[DFT-PBEsol] Sc4IrCo2 [#166], neutral iridium-on-scandium antisite (IrSc) (11-fold site), supercell size: 28 atoms: N(E) within ~0.4 eV of E_F = 0.660 states/eV per atom
[DFT-PBEsol] Sr2As3P3 [#8]: mean atomic volume = 22.8 A^3/atom
[r²SCAN-L] Mg3HfZr12 [P4/mmm], neutral Zr vacancy (site 4 of 5), 32-atom cell: N(E) within ~0.4 eV of E_F = 1.219 states/eV per atom
[DFT-PBEsol] NbVMo3 [#15], iron-on-molybdenum substitution (Fe_Mo) (next to 7 Mo, 6 Nb and 1 V), 1 out of 18: N(E) within ~0.4 eV of E_F = 0.639 states/eV per atom
[PBEsol0] Pb4SSe3 [#2], tellurium-on-sulfur substitution (TeS), 1 out of 4: theoretical widest band gap in the vicinity of the Fermi level = 1.285 eV, theoretical highest occupied to lowest unoccupied eigenvalue gap = 1.285 eV
[DFT-HSE06] Rh2Ni(10-10) surface [#164], 9.1 Å slab (remark: doubtful: the run may have ended in a false, metastable or unconverged electronic or spin state): net spin moment = 0.73 μ_B/atom
[HISS+SOC] Nb2WCrC2 [P4mm], neutral C vacancy (next to 1 Cr and 5 Nb), 24-atom cell: N(E) within ~0.4 eV of E_F = 0.340 states/eV per atom
[mBEEF] Al4PAs3 [P-4m2]: theoretical widest band gap in the vicinity of the Fermi level = 1.922 eV, theoretical highest occupied to lowest unoccupied eigenvalue gap = 1.922 eV
[DFT-PBEsol] NbV2Ga3F18 [#2] (remark: doubtful: the cell and its end members may not have kept one structure): energy of mixing ΔE_mix (reference states: NbGaF6 and VGaF6, both in space group R-3) = 167.1 meV atom⁻¹
[r²SCAN+D3(BJ)] In4PAs3 [#17], silicon-on-arsenic substitution (SiAs) (site 3 of 3), 1 out of 12: theoretical widest band gap in the vicinity of the Fermi level = 0.225 eV, theoretical highest occupied to lowest unoccupied eigenvalue gap = 0.000 eV
[MS1] trigonal K2SiH6(11-20) surface, 10.6 Å slab: ionization potential (IP) = 4.06 eV
[r²SCAN+SOC] HfPtPdCu [#119]: mean atomic volume = 15.3 A^3/atom